Cr₂SiBi (space group P6̄m2, hexagonal); r²SCAN+rVV10; volume: 19 Å^3/atom
CaAlSn₅ (space group P3, trigonal); r2SCAN; volume: 32 Å^3/atom
Cu2Cd2O5 (space group P2/c); r2SCAN; calculated density: 6.53 g/cm3; decomposition energy (negative if stable): 1 meV per atom; E_coh: 3.64 eV atom⁻¹
NiNbF₈ (space group Cmmm, orthorhombic); r²SCAN+U+rVV10; volume: 12 Å^3/atom
Ca₂Sc₂O₅ (space group C2/m, monoclinic); r2SCAN; calculated density: 3.46 g/cm3; decomposition energy (negative if stable): 48 meV per atom; E_coh: 6.47 eV atom⁻¹
Zn₃Ge₃N₂ (space group P1, triclinic); the learned potential PET-MAD, at its own relaxed structure and not DFT's; volume V after geometry optimisation with a machine-learned force field: 15.21 Å^3/atom; formation energy ΔE_f with structures relaxed and evaluated by a machine-learned interatomic potential: -0.049 eV atom⁻¹; MLIP energy above competing phases (MLIP-relaxed structures): 124 meV per atom
FeSbO₄ (space group I4₁md, tetragonal), transition: Néel; r²SCAN+U fit to orders, Monte Carlo; Néel temperature T_N from a fit to the energies of magnetic orderings: 179 K
fergusonite LuNbO₄; r2SCAN; volume: 12 Å^3/atom